* C2 Hf5 N3 in R-3m, no. 166, biaxial ε_∥ = -1.2%, (0001) plane: PBE volume 11.8 Å³/atom
* S3 Zr1 in P21/m, no. 11, biaxial ε_∥ = +1%, (001) plane: GFN1-xTB (tight binding) (remark: doubtful: it relaxed to a cell whose proportions differ from the given one's by over 8%) energy relative to the unstrained cell 1.304 meV/atom, mean in-plane stress, positive in tension 1.082 GPa
* cubic AgTaO3, biaxial ε_∥ = -1%, (001) plane: LDA calculated band gap 1.68 eV
* O4 Pa1 Y1 in I41/amd, no. 141: PBEsol mean electron effective mass 2.06 m_e
* Se5 Ta1 V1 in Pm, no. 6, biaxial ε_∥ = +2%, (001) plane: LDA calculated smallest direct gap 0.467 eV
* Ge2 La1 Mn1 Pt1 in P4/nmm, no. 129: PBE largest spin moment on one atom 2.850 μB
* SrZrGaSb in Amm2: PBE longest distance from Zr to its first shell of neighbours 2.971 Å
* Ir6 Mn1 Ni5 in P4/mmm, no. 123: vdW-DF-cx net magnetic moment 0.07 μB/atom